Computed values

With PBEsol ΔSCF on r2SCAN+rVV10 geometries, we obtain for an I atom (in I3Sn; bonded to Sn) of the adsorbed product of the step O-H* + SnI4 → O-SnI3* + HI on hydroxylated (0001) surface of wurtzite ZnO with 5.6 bridging OH groups per nm² (surface coverage 0.92 nm⁻²) (remark: not checked against measurements; the slab has an unscreened polarization field; the product may have lower forms; less sure, as electrons probably drifted into a level that the hole pulls down) an I 3d5/2 binding energy shift relative to I bonded to Sn in gas-phase SnI4 of -3.02 eV.

Calculations on an I atom (bonded to Ge of the surface) of reacted SiH2I2 (split into ClH2ISi (with Cl from the slab, with no bond to the surface) and I (on Ge)) on Si0.5Ge0.5(100)-(2×1), with one Cl on each dimer atom (coverage 0.82 per nm²) with r2SCAN ΔSCF on r2SCAN+rVV10 geometries (remark: not checked against measurements; one random arrangement of the alloy; other products may be lower) yield an I 3d5/2 binding energy shift relative to I bonded to Si in gas-phase SiH2I2 of -1.68 eV, an I 3d5/2 binding-energy shift excluding final-state relaxation, relative to I bound to Si in gaseous SiH2I2 of 0.41 eV and a final-state contribution to the I 3d5/2 core-level shift relative to I bonded to Si in gas-phase SiH2I2 of -2.09 eV.